Calculated properties

Formula	Symmetry	System	Method	Remark	Result
Si-I	-	point defect P_Si	DFT-HSE06	shallow levels aren't counted	charge state stable across the entire band gap 1 e
BiI2Cl	C2/m	-	DFT-HSE06	-	calculated energy band gap of an isolated layer 3.34 eV